Computed values

DFT-r2SCAN gives a (1 0 0) slab of copper phosphide Cu₈P in I4/mmm, No. 139 (11.3 Å film) a work function of 4.32 eV. GAM predicts that a (101̄1) slab of V-W-Mo compound VW₈Mo₄ in R3̄m, No. 166 (3.8 Å film) has a work function of 4.04 eV. DFT-PBEsol predicts that the (010) surface of Bi2InSbTe6 in Imm2 (12.7 Å film) (remark: doubtful: the cells may differ in a second way, such as a distortion that only some of them made, so their differences needn't come from the stated change) has a work function of 4.41 eV. DFT-PBEsol gives a Ge2 Mn6 P1(101̄0) slab in P6̄2m, No. 189 (21.9 Å film) a work function of 4.63 eV. DFT-r2SCAN gives a (1 0 0) slab of Rh-Ni compound Rh₄Ni₅ in I4/mmm, No. 139 (7.7 Å film) a work function of 4.31 eV. DFT-r2SCAN predicts that an O4 Sb1 Tl1(1 0 0) slab in Cmmm, No. 65 (13.7 Å film) has a work function of 7.36 eV. HSE03 predicts that a (112̄0) slab of Rh-Co-Cu-Al compound RhCoCu₂Al₆ in P3m1, No. 156 (4.1 Å film) has a work function of 4.52 eV. HSEsol gives a (101̄0) slab of Y-Zr-Ir compound Y₂ZrIr₃ in P6₃/mmc, No. 194 (14.6 Å film) a work function of 3.47 eV. OFR2 predicts that the (100) surface of LaRhSi2 in P21/m (8.8 Å film) has a work function of 2.73 eV. DFT (LDA) predicts that a (0001) slab of Ti-W compound Ti₂W₃ (about 9 Å thick ({111} on the underlying cubic axes)) has a work function of 3.74 eV. HISS predicts that a (101̄1) slab of Ir-Cu compound Ir₂Cu₃ in R3̄m, No. 166 (9.2 Å film) has a work function of 4.86 eV. DFT-PBEsol gives a (110) slab of cesium lithium iron chloride Cs₂LiFeCl₆ (about 14 Å thick, with I for the outermost Cl) a work function of 5.37 eV. DFT-r2SCAN predicts that a Ca8 N4 P1(0 0 1) slab in F4̄3m, No. 216 (15.7 Å film) has a work function of 2.02 eV. HISS predicts that a (100) slab of strontium iridium silicide SrIr₂Si₂ (about 8 Å thick (on the ordered crystal's own axes), with Ni for the outermost Ir) has a work function of 3.85 eV. DFT-PBEsol predicts that a (1 1 0) slab of Ru-Cu-Al compound RuCuAl₃ in I4mm, No. 107 (6.6 Å film) has a work function of 4.63 eV. HSEsol predicts that a (1 0 1) slab of W-Mo-Cr compound W₃MoCr₂ in P4/mmm, No. 123 (11.6 Å film) has a work function of 4.26 eV. DFT (LDA) predicts that a Ge2 Ni6 Si1(101̄0) slab in P6̄2m, No. 189 (11.1 Å film) has a work function of 4.94 eV. DFT (LDA) gives a (112̄0) slab of zirconium gallium nitride Zr₂GaN in R3m, No. 160 (6.4 Å film) a work function of 3.28 eV. DFT-r2SCAN gives a (111) slab of K₂TcCl₆ (potassium hexachlorotechnetate) (about 11 Å thick, with Ag for the outermost K) a work function of 6.21 eV. r2SCAN+SOC predicts that a (0 0 1) slab of titanium tantalum boride TiTaB₃ in Cmcm, No. 63 (9.2 Å film) has a work function of 4.29 eV. DFT-PBEsol gives a (112̄0) slab of Pt-Au compound PtAu₃ in P6̄m2, No. 187 (4.2 Å film) a work function of 5.23 eV. DFT-HSE06 gives the (101) surface of Ta4PtNi in P4/mcc (5.9 Å film) a work function of 4.30 eV. HSEsol predicts that the (110) surface of W2Rh3Zn in P4/mmm (7.8 Å film) has a work function of 4.79 eV. LDA+SOC gives the (101) surface of ZrAu in P4/mmm (9.8 Å film) a work function of 4.48 eV.